crystal & space group & case & method & remark & result \\
\hline
bare RuAl(110) & - & C atom (bonded to O and 2 C) of intact adsorbed phenol, coverage 1.00 per nm² & r²SCAN ΔSCF on r²SCAN+rVV10 geometries & its lab check passed, but had no case like this & C 1s core-level binding energy (CLBE, Fermi-level reference, aligned to one measured peak) 285.83 eV \\
reaction Al(CH3)3* → Al(CH3)2* + CH3* on Al-terminated γ-TiAl(110) precovered with 17.5 F per nm² & - & in-plane cell area 1.37 nm² & optB88-vdW//rev-vdW-DF2 & this method puts whole depositions too far uphill; the surface itself rearranges; an adsorbed state may be short-lived; the layer rearranges into a lower form than its reference; the layer has a lower arrangement that the search missed; the search may have missed a lower arrangement of the layer; may include a further rebuilding of the surface & ΔE_rxn (species adsorbed separately) -1.31 eV \\
gas-phase reaction Ru(C2H5)Cp(CO)2 + Si(O)(OSiH3)2 → Ru(OSi(OSiH3)2(CH2CH3))Cp(CO)2 & - & second reactant: a molecular model of a silanone, which is an Si=O; surface modeled: silica & r²SCAN-D4//ωB97X-D3(BJ) & not checked against measurements & 298 K reaction enthalpy -205.9 kJ/mol \\
amorphous multicomponent oxide with In, Ga and Zn cations in a mole ratio of 2:1:3 & - & O atom (bonded to 1 Ga and 3 Zn; 2.52 Å from the defect) at interstitial H (charge -1; as H on metal; nearest metals Zn at 1.7 Å, In at 1.8 Å, Zn at 2.7 Å, Zn at 2.8 Å and Zn at 3.0 Å) & r2SCAN meta-GGA & such values missed their lab check; a learned potential made the glass; usually not the lowest form at this charge; includes a lasting rearrangement of the glass; the sign means little, as η is near 1 & ¹⁷O QCC (C_Q) 1.98 MHz; asymmetry parameter η of the electric field gradient tensor 0.90 \\
baddeleyite-type HfO₂ & - & Si_{Hf}–Si_{Hf} center, spin-polarized, total moment 1 μB at charge state +1 and 0 μB at charge state 0 & HISS & this method missed its lab check & (0/1+) defect level above the top of the valence band 1.37 eV; (0/1+) defect level below the bottom of the conduction band 5.20 eV \\
amorphous oxide of In and Ga in the atomic ratio 1:1 & - & O atom (neighbours Ga at 1.83 Å (which has 5 O), Ga at 1.88 Å (5 O), Ga at 1.99 Å (6 O); 2.65 Å from the defect) at interstitial H (charge -1; as H on metal; nearest metals Ga at 1.5 Å, In at 2.3 Å, Ga at 3.2 Å, In at 3.3 Å and Ga at 3.3 Å) & HSE06 on r²SCAN geometries & such values missed their lab check; a learned potential made the glass; usually not the lowest form at this charge & ¹⁷O QCC (C_Q) 4.53 MHz; asymmetry parameter η of the electric field gradient tensor 0.67 \\
O vacancy near the interface of SiO₂ on the ±c polar faces of 4H-SiC & - & 2.6 Å inside the amorphous SiO₂ layer from interface 1, which it forms with the Si face ((0001)) of 4H-SiC & HSE06 hybrid DFT & one site in one model; a metastable level; the carrier is trapped on other atoms nearby; this method missed its lab check & trap energy ET − EV for the +2/+1 transition, with EV of 4H-SiC 1.13 eV; trap energy ET − EV for the +1/0 transition, with EV of 4H-SiC 0.14 eV \\
α-cristobalite SiO2(101) with 4.9 single silanols per nm² & - & band of the symmetric C-H stretch of CH3 bonded to Si (3 modes per cell) at the reacting site before the step O-SiMe3* + Sn(NMe2)4 → O-Sn(NMe2)3* + SiMe3(NMe2) (earlier: SiMe3(NMe2) binds at O-H and loses NMe2 as HNMe2), 1.6 nm² cell & r²SCAN+rVV10 & not checked against measurements & infrared band strength per cell for out-of-plane polarisation 2.1 km/mol \\
amorphous oxide of In and Ga in the atomic ratio 1:5 & - & O atom (bonded to 4 Ga; 3.81 Å from the defect) at interstitial H (charge +1; as a hydroxyl; nearest metals Ga at 2.4 Å, Ga at 2.5 Å, Ga at 2.6 Å, Ga at 3.0 Å and Ga at 3.4 Å) & r2SCAN meta-GGA & not checked against measurements; a learned potential made the glass; without the cell's charged background, about 0.2 eV higher per unit of positive charge; with the core hole its sign may differ & initial-state ΔBE(O 1s) vs. the O mean in the defect-free film 1.00 eV; initial-state O 1s core-level binding energy shift relative to the same atom in the defect-free structure 0.11 eV \\
wurtzite ZnO & P63mc & Sn on Zn's site next to interstitial H, net spin 0 μB at charge +3 and 1 μB at charge +2, in a metastable form at charge +3 & r2SCAN meta-GGA & one charge is never the lowest (negative U); the pair isn't bound at some charges; one vibration describes it poorly; such values missed their lab check & SHR in charge state +3, from the geometry of charge state +2 35; accepting-mode phonon energy ħΩ for charge state +3, along the +3/+2 configuration coordinate 46 meV; accepting-mode phonon energy ħΩ for charge state +2, along the +3/+2 configuration coordinate 40 meV \\
HfZrO4 & Pc & Rh on Hf's site, polar orthorhombic phase, Hf and Zr in alternate (001) planes, charge +1, spin 1, about C1 symmetry, nucleus: Rh with 6 O at 1.80 to 2.07 Å, part of the defect and with the most spin & HSE06 hybrid DFT & - & ∫(ρ↑ − ρ↓) dV over the atom's Voronoi cell 1.090 electrons; s-projected spin magnetization within the atom's PAW sphere 0.003 electrons; integrated p spin density inside the atomic PAW sphere 0.002 electrons; Nd↑ − Nd↓ in the atom's PAW sphere 1.073 electrons; f-orbital spin population in the atom's PAW sphere 0.002 electrons \\
monoclinic Ga₂O₃ & - & Vac_{O}–Li_{Ga} center, charge +1, spin 1/2, on the Ga site with 4 O at a mean 1.84 Å and the O site with 3 Ga at a mean 1.91 Å, about C1 symmetry, nucleus: O with 1 Li at 1.87 Å and 2 Ga at 1.89 to 2.03 Å, with the most spin & r²SCAN on HSE06 geometries & - & ¹⁷O nuclear quadrupole coupling e²Qq/h -10.7 MHz; ∫(ρ↑ − ρ↓) dV over the atom's Voronoi cell 0.739 electrons \\
the reaction cyclo[C(CH3)CH2CH2CHCH]* → MeCpH* + H* on Si-terminated HfSi(210) (axes b < c < a) & - & MeCpH: 1-methylcyclopentadiene & RPBE//rev-vdW-DF2 & not checked against measurements & ΔE_rxn (species adsorbed separately) 0.27 eV \\
reaction Rh(acac)(cod)* → Rh(CH3C(O)CHC(CH2)O)(cod)* + H* on Rh(111) precovered with 7.6 O per nm² & - & 1.57 nm² cell, acac: acetylacetonate, cod: 1,5-cyclooctadiene & harmonic transition-state theory on optB88-vdW//rev-vdW-DF2 & the same calculation in rev-vdW-DF2 missed its lab check on clean surfaces' barriers; the layer rearranges into a higher form than its reference, and a lower one may exist; the layer has a lower arrangement that the search missed; the search may have missed a lower arrangement of the layer; may be too fast, as any rise to the separated fragments isn't counted & log10 k_fwd (s⁻¹) at 200 °C 1.6; log10 k_fwd (s⁻¹) at 300 °C 3.4; log10 k_fwd (s⁻¹) at 400 °C 4.6 \\
AlP & F-43m & in tension along [100], other stresses relaxed & r2SCAN meta-GGA & this method missed its lab check; in r2SCAN an instability sets in before the peak & theoretical tensile strength, taken at the first true-stress peak 34.6 GPa; σ_ideal/E 0.369 \\
Si(100)-(2×1):F with one F per dimer Si atom & - & one impact of a neutral 35 eV Ar atom, 0° incidence, targeted 0.1 Å from the highest atom, which is F, passing 0.11 Å from F 1.5 Å over the top and 0.60 Å from Si level with the top, 0 K slab, when the force on the projectile peaks & r2SCAN meta-GGA & not checked against measurements; one trajectory, not a mean & E_pot − E_pot(slab at rest, projectile at ∞) 15.97 eV \\
a Ga vacancy near the interface of pseudomorphic Al0.5Ga0.5N on GaN(0001) & - & 3.6 Å into the GaN from interface 1, the Ga face, (0001), of GaN against Al0.5Ga0.5N, at a site bonded to 4 N & HSE06 hybrid DFT & one site in one model; a metastable level; the defect moves or rebonds away from this site; this method missed its lab check & vertical charge transition level above the GaN VBM (charge +3 → +2) 2.17 eV; reorganization energy in the final charge state, q = +3 → +2 1.24 eV; vertical charge transition level above the GaN VBM (charge +2 → +3) -0.20 eV; reorganization energy in the final charge state, q = +2 → +3 1.13 eV; configuration-coordinate difference ΔQ between the +3 and +2 charge states 8.0 amu^½ Å \\
alpha-Al2O3 & R-3c & Sc on Al's site, net spin 1 μB at charge +1 and 0 μB at charge 0 & HSE06 hybrid DFT & such values missed their lab check & accepting-mode phonon energy ħΩ for charge state +1, along the +1/0 configuration coordinate 46 meV; Franck–Condon shift dFC in charge state 0, from the geometry of charge state +1 1.69 eV; SHR in charge state 0, from the geometry of charge state +1 25; accepting-mode phonon energy ħΩ for charge state 0, along the +1/0 configuration coordinate 59 meV; emission linewidth at 0 K for electron capture by the +1 charge state 0.82 eV \\
LiF(100) facet & - & ligand transfer F* + SiH2Cl2 → Cl* + SiH2FCl, which hands Cl to a top Li atom (originally bonded to 5 F), surface area of 1.18 nm² per cell & r²SCAN+rVV10 & the saddle may be that of another motion & ZPE(TS) − ZPE(adsorbed state) 0.01 eV; ΔZPE of the transition state relative to the separated reactants 0.04 eV \\
amorphous oxide of Ga and Zn in the atomic ratio 1:5 & - & Zn atom (bonded to 4 O; 3.49 Å from the defect) at an O vacancy holding two H (charge +2; as one H on metal and a hydroxyl; the missing O was bonded to 4 Zn; nearest metals Zn at 1.9 Å, Zn at 2.0 Å, Zn at 2.4 Å, Zn at 2.7 Å and Zn at 3.5 Å) & HSE06 on r²SCAN geometries & such values missed their lab check; a learned potential made the glass; the sign means little, as η is near 1 & ⁶⁷Zn quadrupole coupling constant (C_Q) 13.2 MHz \\
reaction HCl* + O* → OH* + Cl* on Si-terminated ZrSi2(021) (axes c < a < b) & - & - & rev-vdW-DF2 & not checked against measurements & ΔE_rxn (species adsorbed separately) -1.39 eV \\
B at the Σ11 (113)[1-10] symmetric tilt grain boundary in fcc Au & - & one solute atom per 0.71 nm² & RPBE & only its sign in r2SCAN was checked against measurements & Rice-Wang embrittlement energy per solute atom, signed negative for embrittlers and positive for cohesion enhancers, solute at its lowest-energy site on either fracture surface -0.48 eV \\
Ta₂C & P-3m1, no. 164 & Cd_{Ta} & RPBE on r²SCAN geometries & not checked against measurements & heat of solution of cadmium (references: bulk Cd and bulk Ta) 3.77 eV \\
rutile GeO2 & P42/mnm & vanadium (V, which isn't a vacancy) on Ge's site, net spin 0 μB at charge +1 and 1 μB at charge 0 & HSE06 hybrid DFT & such energies were too low in their lab check & vertical luminescence energy for conduction-band electron capture, initial defect charge +1 1.99 eV; vertical photoionization energy for hole emission from charge state +1 1.78 eV \\